DFT results

crystal; space group; case; method; remark; formation enthalpy [eV per atom]; experiment
AlInB4P4As2; P-4m2; 1/1 superlattice; PW91; doubtful: it includes the strain energy of another functional's geometry; -0.1; -
BaAsP; P6/mmm; 2/2 superlattice; PBE; -; -0.7; -
InSbSe2Te; -; atomically thin sheet; PBE+D3(BJ); -; -0.3; -
TiPtSiGe; P21; 2 + 2 superlattice; WC; doubtful: it includes the strain energy of another functional's geometry; -0.6; -
NbCrAlC; P6_3mc; -; PBE; doubtful: it includes the strain energy of another functional's geometry; -0.3; -
PbZrO3; P4mm; -; PBEsol; -; -2.6; -
HfZrS2TeSe; P3m1; 4/4 superlattice; PBEsol; doubtful: it includes the strain energy of another functional's geometry; -1.3; -
ZrTiSiGe; P2_1; 2/2 superlattice; PET-OMat-S (machine-learned potential); -; -0.8; -
K2SnGeSb2; P3m1; 1 + 1 superlattice; LDA; -; -0.3; -
Sb2SSeI2; Pmn2_1; -; PET-MAD-S 1.6+D3(BJ) (machine-learned potential); -; -0.5; -
HfGeZr2O8; P1; 1/1 superlattice; SevenNet-l3i5 (machine-learned potential); -; -2.9; -
MgCdSe2; I-42d; -; revPBE; -; -1.0; -
Mo2TeSSe2; R3m; 2/2 superlattice; optB88-vdW; -; -0.6; -
ZrTiSe2S2; P3m1; 4/4 superlattice; PBE+D3(BJ); -; -1.4; -
HfZrW2N4; P-6m2; 1/1 superlattice; MACE-MPA-0 (machine-learned potential); -; -0.8; -
MoN; P6_3/mmc; -; PBE; doubtful: it includes the strain energy of another functional's geometry; -0.4; MoN (phase not stated): formation enthalpy -17 kcal/mol, or -0.369 eV/atom
RbKNb2O6; P4mm; 1/1 superlattice; PBE; -; -2.5; -
GaSe; -; atomically thin sheet; PET-OMat-S (machine-learned potential); doubtful: it includes the strain energy of another functional's geometry; -0.6; -
In2GaP2Sb; P3m1; -; PET-OMat-S (machine-learned potential); -; -0.1; -
CsLu2CAs; P4mm; -; PBE; doubtful: it includes the strain energy of another functional's geometry; -0.4; -
MnSTe; P2/m; -; LDA; doubtful: it includes the strain energy of another functional's geometry; -0.4; -
GaS; -; sheet; PET-OMAD-S+D3(BJ) (machine-learned potential); -; -0.7; -
GdScO3; P3m1; 1/1 superlattice; PBE; -; -3.4; -
InGaAl4P2As4; Pmm2; 1/1 superlattice; PBE; -; -0.4; -
Y2Ir2MgAl; Pmma; 1/1 superlattice; PBEsol; -; -0.6; -
WMoCSi; P3m1; -; LDA; doubtful: it includes the strain energy of another functional's geometry; -0.1; -
MoWO6; Fm-3m; 1 + 1 superlattice; LAK; -; -2.2; -
Cu2MnSnSe2S2; Fmm2; 1/1 superlattice; PBE; -; -0.4; -
Mn2FeCoPt2Ni2; P4mm; 1 + 1 superlattice; SevenNet-l3i5 (machine-learned potential); doubtful: it relaxed to a cell whose proportions differ from the given one's by over 8%; -0.1; -
ScNbO4; Cmmm; -; RPBE; doubtful: it includes the strain energy of another functional's geometry; -2.9; -
TaNbRe2; C2/m; -; PBEsol; -; -0.2; -
InAl2N3; Imm2; -; PET-MAD-S 1.6 (machine-learned potential); -; -1.1; -